Compound  Case  Theory  Remark  Result
1.4×10²¹ cm⁻³ S-doped GaAlAs2 (P-4m2 host, As-site dopant fraction 6.25%)  chemically ordered alloy, periodic neutral impurities, r2SCAN lattice of the undoped host, spin-orbit coupling neglected  DFT (r2SCAN)  the same calculation in HSE06 missed its lab check  computed electron-induced band gap change in the pristine host (jellium model, equal carrier density) -0.006 eV
chlorine-doped Zn2SnO4 (P4122) (Cl on 1.56% of O sites, 7.7 × 10²⁰ Cl atoms per cm³)  periodic array of neutral dopants, site beside 3 Zn and 1 Sn, at the undoped r2SCAN lattice, no spin-orbit coupling  DFT (r2SCAN)  the same calculation in HSE06 missed its lab check  computed electron-induced band gap change in the pristine host (jellium model, equal carrier density) -0.010 eV; optical bandgap increase of the undoped host with as many excess electrons in a homogeneous neutralizing background 0.955 eV; electron optical mass in the jellium-doped pure host at equal carrier density 0.398 m_e; unscreened free-carrier plasma energy of the undoped crystal with as many electrons and a uniform neutralising background 1.63 eV
InP (F-43m) at a substitutional Ca doping level of 3.1×10²⁰ cm⁻³ (In-site dopant fraction x = 1.56%)  neutral dopants in a periodic supercell, lattice constants fixed at the undoped r2SCAN+rVV10 values, without SOC  LAK on r2SCAN geometries  the same calculation in HSE06 missed its lab check  computed Eg(charged) − Eg(neutral) for the undoped host with as many holes in jellium 0.005 eV; optical bandgap increase of the undoped host with as many holes in a homogeneous neutralizing background 0.213 eV; optical effective mass of the undoped host with the same number of holes in a jellium background 0.539 m_e; unscreened free-carrier plasma energy of the dopant-free host under p-type jellium doping to the same carrier concentration 0.886 eV
MgZnO2 in space group Pmc2₁ doped to 1.3×10²¹ cm⁻³ with Cl on the O sublattice (3.12% of sites)  ordered alloy, periodic array of neutral dopants, site beside 2 Mg and 2 Zn, at the undoped r2SCAN lattice, site symmetry m, no spin-orbit coupling  LAK on r2SCAN geometries  the same calculation in HSE06 missed its lab check; another form is close in energy, and other methods may prefer it  computed electron-induced band gap change in the pristine host (jellium model, equal carrier density) -0.011 eV; optical bandgap increase of the undoped host with as many excess electrons in a homogeneous neutralizing background 1.085 eV; electron optical mass in the jellium-doped pure host at equal carrier density 0.504 m_e; unscreened free-carrier plasma energy of the undoped crystal with as many electrons and a uniform neutralising background 1.90 eV
ZnO (space group P63mc) with 1.39% B occupancy of the Zn sites (5.9×10²⁰ B atoms per cm³)  neutral dopants arranged periodically, fixed undoped r2SCAN cell, without spin-orbit interaction  DFT (r2SCAN)  the same calculation in HSE06 missed its lab check  computed electron-induced band gap change in the pristine host (jellium model, equal carrier density) -0.012 eV; optical bandgap increase of the undoped host with as many excess electrons in a homogeneous neutralizing background 0.947 eV; electron optical mass in the jellium-doped pure host at equal carrier density 0.395 m_e; unscreened free-carrier plasma energy of the undoped crystal with as many electrons and a uniform neutralising background 1.43 eV
ZnSe (F-43m) with I on 6.25% of the Se sites (1.4×10²¹ cm⁻³)  periodic array of neutral dopants, at the undoped r2SCAN lattice, no spin-orbit coupling  LAK on r2SCAN geometries  the same calculation in HSE06 missed its lab check  computed electron-induced band gap change in the pristine host (jellium model, equal carrier density) -0.012 eV